First-principles data

When [1-210]-tilt (10-16) symmetric grain boundary in hexagonal close-packed zirconium is calculated with DFT-PBEsol (remark: the same calculation in r2SCAN missed its lab check), the γGB is 0.658 J/m^2.